Simulation summary

Formula & Space group & System & Method & Remark & Result \\
\hline
Ge2PtSe6 & No. 12 & - & HISS & - & computed band gap Eg 1.08 eV \\
PdPt3Ge4 & No. 6 & - & rSCAN & - & N(E) within ~0.4 eV of EF 0.266 states/eV per atom \\
MgPt5As & No. 123 & - & r²SCAN & - & mean atomic volume 15.9 Å3/atom \\
lanthanum sulfofluoride & No. 187 & - & GGA-PBEsol & - & B0 96 GPa \\
LiGeSb & No. 186 & - & MACE-MPA-0 (machine-learned potential) & - & lowest optical phonon frequency at Γ (imaginary shown as negative) 26.43 cm-1 \\
InAlNSb & No. 160 & - & TM & doubtful: it includes the strain energy of another functional's geometry & formation energy -0.01 eV per atom \\
RbC2N2I3 & No. 59 & - & LDA & - & computed lowest direct band-gap energy E_dir 3.248 eV \\
Ga4Te5S & No. 8 & - & r²SCAN & - & average distance from S to its 2 nearest neighbors 2.339 angstrom; average distance from Te to its 2 nearest neighbors 2.624 angstrom \\
TaZrCrRu & No. 99 & constrained to the TaNbCrRu lattice & GGA-PBEsol & - & lowest optical phonon frequency at Γ (imaginary shown as negative) 114.0 cm-1 \\
KSr4 & No. 166 & - & PET-OMAD-S (machine-learned potential) & - & mean atomic volume 54.4 Å3/atom \\
TaTiZnGa & No. 119 & - & r2SCAN+SOC & - & formation energy -0.27 eV per atom \\
HfPb2GeO8 & No. 65 & - & r²SCAN & - & lowest optical phonon frequency at Γ (imaginary shown as negative) 70.91 cm-1; isotropic average of the lattice thermal conductivity tensor at 300 K 10.83 W/(m·K); direction-averaged lattice contribution to the thermal conductivity at 300 K with every element isotopically pure 10.88 W/(m·K) \\
PbSc2GeO6 & No. 146 & - & r²SCAN & - & mean atomic volume 12.3 Å3/atom \\
BaCaSi & No. 62 & - & LAK & - & computed lowest direct band-gap energy E_dir 0.564 eV \\
Si2Sn & No. 129 & - & MACE-MPA-0 (machine-learned potential) & - & formation energy 0.26 eV per atom \\
beta′-MoO3 & P21/c & +1% biaxial strain in the (001) plane & r²SCAN & - & E_strained − E_unstrained 1.352 meV per atom; average of the two in-plane principal stresses (tension taken as positive) 1.157 GPa \\